DFT results

| Compound | Space group | System | Method | Remark | Result | measured |
|---|---|---|---|---|---|---|
| chalcopyrite GaCuSe$_{2}$ | I$\bar{4}$2d, no. 122 | - | HSE06 hybrid DFT | - | calculated band gap 1.36 eV | band gap = 1.68 eV (chalcopyrite, 300 K) |
| Ga3Al2As4Sb | R3m | - | r2SCAN meta-GGA | - | calculated smallest direct gap 0.359 eV | - |
| CoAg$_{5}$ intermetallic | Cmmm, no. 65 | - | GGA-PBEsol | not the ground state | formation energy 0.25 eV per atom | - |
| YScIn$_{2}$N$_{4}$ (yttrium scandium indium nitride) | C2/m, no. 12 | - | DFT-LDA | - | electron effective mass 0.20 electron masses | - |
| CaSrNBr | P6$_{3}$mc, no. 186 | cell parameters taken from SrCaNI | r2SCAN meta-GGA | without LO-TO splitting | highest zone-center phonon 434 cm⁻¹ | - |
| Rh2AlSi2 | P-3m1 | on the lattice of Ni2AlSi2 | OFR2 | - | density of states within about 0.2 eV of the Fermi level 0.190 states/eV per atom | - |
| Zn$_{3}$Ge$_{3}$P$_{3}$SbAs$_{2}$ | Cm, no. 8 | - | MACE-MPA-0 (machine-learned potential) | - | volume 22.9 Å³ per atom | - |
| Cd$_{2}$CoSn intermetallic | P6$_{3}$/mmc, no. 194 | - | r2SCAN meta-GGA | - | density of states within about 0.2 eV of the Fermi level 0.343 states/eV per atom; shear modulus (Hill average) 39.49 GPa; Young's modulus (Hill average) 104.0 GPa; elastic constant C11 164.5 GPa; elastic constant C12 100.1 GPa; elastic constant C13 49.79 GPa | - |